Simulation summary

compound  space group  functional  resistivity–mean free path product along the worst axis [×10⁻¹⁶ Ω m²]
Ti8VGa2  Immm  r²SCAN  47.4